{"compound": "hydroxyl-terminated α-Al2O3(0001) (15.3 μ-OH/nm²)", "system": "band of the O-H stretch of hydrogen-bonded OH bonded to three Al (one mode per cell) at the reacting site after the step O-SiMe3* + Al2Me6 → O-Al2Me5* + SiMe4 (earlier: SiMe3(NMe2) binds at O-H and loses NMe2 as HNMe2), 1.4 nm² supercell", "method": "r2SCAN+rVV10", "remark": "not checked against measurements; the product may have lower forms", "per-cell infrared absorption intensity for light polarized normal to the surface [km/mol]": 3.0}
{"compound": "m-HfO2", "system": "Si-vacancy pair (Si_Hf–V_Hf), charge -3, C1 symmetry, local vibrational mode: the 2nd highest of 3, mainly a stretch of O-Si", "method": "r²SCAN", "remark": "its lab check passed, but had no case like this", "harmonic vibrational frequency shift on substituting ³⁰Si for the defect's ²⁸Si [1/cm]": -6.9, "harmonic wavenumber shift Δν for ¹⁸O-for-¹⁶O substitution at one oxygen atom 1.59 Å from the defect's silicon [1/cm]": -34.4}
{"compound": "one Br atom on free-standing graphene with a 21.8° tilt boundary of pentagons and heptagons", "method": "HSE06-D3(BJ) on r2SCAN+rVV10 geometries", "remark": "barely checked against measurements; a lower site may be missing", "atomic binding energy at the strongest binding site (free-atom reference, exothermic positive) [eV]": 0.63, "ΔE relative to ½ Br2, deepest site [eV]": 0.52, "lowest-energy-site energy relative to adsorption on the pristine layer [eV]": -0.04}
{"compound": "reaction ZrCpCl3* + SiH3* → ZrCpCl2* + SiH3Cl* on Si-terminated ZrSi2(021) (axes c < a < b)", "method": "optB88-vdW//rev-vdW-DF2", "remark": "this method puts whole depositions too far uphill", "reaction energy E_rxn, non-interacting separate adsorbates [eV]": 0.56}
{"compound": "(110)-oriented CuCl surface", "system": "ligand transfer Cl* + Si(CH3)3(NMe2) → NMe2* + SiCl(CH3)3, which hands NMe2 to a top Cu atom (originally bonded to 3 Cl), surface unit cell of 1.60 nm²", "method": "r2SCAN+rVV10", "remark": "this method missed its lab check on barriers; other bonds change too; the product has a lower form; the whole slab distorted, so it may not be the real surface", "overall barrier height with desorption, max(Ej − Ei) for state j after state i [eV]": 2.28}
{"compound": "amorphous oxide of Ga and Zn in the atomic ratio 5:1", "system": "H on metal at an O vacancy holding one H (charge -1; with two electrons trapped on metals)", "method": "r²SCAN", "remark": "such values missed their lab check, which had only other elements; a learned potential made the glass; some sites include a lasting rearrangement of the glass", "²H quadrupole coupling e²qQ/h (C_Q), average magnitude over 27 sites [MHz]": 0.076, "lower end of the range of ²H C_Q magnitudes at 27 sites [MHz]": 0.037, "maximum magnitude of the ²H quadrupolar coupling constant C_Q over 27 sites [MHz]": 0.109, "1σ scatter of absolute ²H C_Q values over 27 sites [MHz]": 0.018, "mean ²H abs(C_Q), 8 sites bonded to 1 Ga [MHz]": 0.074, "mean ²H abs(C_Q), 10 sites bonded to 2 Ga [MHz]": 0.085}
{"compound": "diamond-cubic Ge", "space_group": "Fd-3m", "system": "Se on Ge's site, in its lowest form at each charge", "expt.": "Ge (Fd-3m): defect level above the valence band 0.22 eV (single crystal, for Se, Se+ level, double donor, Hall effect)", "method": "r²SCAN", "remark": "one charge would lose its carrier to a band", "(2+/+) double donor level above the valence band [eV]": -0.01, "rate of change with pressure of ET − EV for the (+2/+1) level [meV/GPa]": 8, "∂(E_CBM − ε(+2/+1))/∂P [meV/GPa]": 38}
{"compound": "aqueous conversion of [Pb(C2H4NO2)(OH)(H2O)] (distorted seesaw, singlet, ligand bound by 1 amine N and 1 carboxyl O) to [Pb(C2H4NO2)(OH)] (trigonal pyramidal, singlet, ligand bound by 1 amine N and 1 carboxyl O)", "system": "balanced by liquid water; ligand, in any protonation state: glycinate", "method": "PBE0-D3(BJ)/SMD//B3LYP-D4 with no outer waters", "remark": "not checked against measurements", "Gibbs energy change under standard-state conditions at 25 °C [kJ/mol]": -5.0}
{"compound": "gas-phase DI channel e⁻ + NbCl5(AsH3) → 2e⁻ + NbCl4(AsH3)⁺ + Cl", "method": "CCSD(T)//ωB97X-D3(BJ)", "remark": "not checked against measurements", "thermochemical reaction threshold ΔE(0 K) [eV]": 10.34}
{"compound": "gaseous InMe2(OH2)", "system": "name: aquadimethylindium", "method": "binary-encounter-Bethe (BEB) theory on G0W0 levels//ωB97X-D3(BJ)", "remark": "not checked against measurements", "total electron-impact ionization cross section Q_ion(50 eV) [Å²]": 13.7, "total electron-impact ionization cross section Q_ion(70 eV) [Å²]": 14.3, "total electron-impact ionization cross section Q_ion(100 eV) [Å²]": 13.9, "total electron-impact ionization cross section Q_ion(200 eV) [Å²]": 11.2, "total electron-impact ionization cross section Q_ion(500 eV) [Å²]": 6.75, "total electron-impact ionization cross section Q_ion(1000 eV) [Å²]": 4.15}
{"compound": "HNMe2 adsorbed on bare Ru(10-10)", "system": "1.09 intact molecules per nm²", "method": "r2SCAN+rVV10", "deformation energy of the substrate [eV]": 0.02, "adsorbate preparation energy [eV]": 0.03, "interaction energy (E_int) of the distorted fragments, adsorbate and surface [eV]": -1.85, "change in nonlocal dispersion energy on adsorption [eV]": -0.39}
{"compound": "amorphous mixed oxide of indium, gallium and zinc in the atomic proportions 2:3:1", "system": "O atom (bonded to 1 In, 2 Ga and 1 Zn; 3.64 Å from the defect) at interstitial H (charge +1; as a hydroxyl; nearest metals Ga at 2.5 Å, In at 2.7 Å, In at 2.9 Å, Zn at 3.1 Å and Ga at 3.1 Å)", "method": "r²SCAN", "remark": "not checked against measurements; a learned potential made the glass; without the cell's charged background, about 0.2 eV higher per unit of positive charge; with the core hole its sign may differ", "initial-state contribution to the O 1s binding energy shift from the average over O atoms in the defect-free film [eV]": 0.35, "initial-state chemical shift of the O 1s XPS binding energy from the same atom's defect-free value [eV]": 0.34}